DFT results

We ran DFT (r2SCAN) on Mg5Cu6Zn (Immm) and found that its closest Cu–Zn contact distance is 2.51 Å and its closest Mg–Cu contact distance is 2.63 Å.
When trigonal Cl6CrGeTl (P312) is calculated with r2SCAN+U+rVV10, the closest Cr–Cl contact distance is 2.36 Å, the closest Ge–Cl contact distance is 2.65 Å and the closest Tl–Cl contact distance is 3.13 Å.
We ran DFT (r2SCAN) on monoclinic Cs3In3O16P4 (C2/c) and found that its closest P–O contact distance is 1.53 Å, its closest In–O contact distance is 2.09 Å and its closest Cs–O contact distance is 2.91 Å.
When Sc4AuSnC2 (P-6m2) is calculated with DFT (r2SCAN), the closest Sc–C contact distance is 2.29 Å, the closest Sc–Au contact distance is 2.91 Å and the closest Sc–Sn contact distance is 3.16 Å.
When trigonal AlAu6Y2 (P-3m1) is calculated with DFT (r2SCAN), the closest Au–Al contact distance is 2.55 Å and the closest Y–Au contact distance is 3.10 Å.
When rhombohedral Cl6RbTc (R-3m) is calculated with r2SCAN+rVV10, the closest Tc–Cl contact distance is 2.32 Å and the closest Rb–Cl contact distance is 3.44 Å.
We ran DFT (r2SCAN) on tetragonal AgCu4Zn8 (I4/mmm) and found that its shortest Cu–Cu distance is 2.47 Å, its closest Cu–Zn contact distance is 2.47 Å and its closest Ag–Zn contact distance is 2.88 Å.
When tetragonal CsK2NbO4 (I-42m) is calculated with DFT (r2SCAN), the closest Nb–O contact distance is 1.86 Å, the closest K–O contact distance is 2.62 Å and the closest Cs–O contact distance is 3.26 Å.
When triclinic C24H26N2O14Zn2 (P-1) is calculated with r2SCAN+rVV10, the closest H–O contact distance is 0.98 Å, the closest H–C contact distance is 1.08 Å, the closest C–O contact distance is 1.23 Å, the closest N–C contact distance is 1.34 Å, the shortest C–C distance is 1.38 Å and the closest Zn–O contact distance is 1.95 Å.
When tetragonal Cl2Cu2O5Te2 (P-4) is calculated with r2SCAN+U, the closest Te–O contact distance is 1.88 Å, the closest Cu–O contact distance is 1.94 Å and the closest Cu–Cl contact distance is 2.23 Å.
We ran DFT (r2SCAN) on monoclinic O4Rb2Re (C2/m) and found that its closest Re–O contact distance is 1.78 Å and its closest Rb–O contact distance is 2.82 Å.
When orthorhombic Mo2NbW3 (Imma) is calculated with DFT (r2SCAN), the shortest Mo–Mo distance is 2.70 Å, the closest W–Mo contact distance is 2.73 Å, the shortest W–W distance is 2.74 Å and the closest Nb–Mo contact distance is 2.77 Å.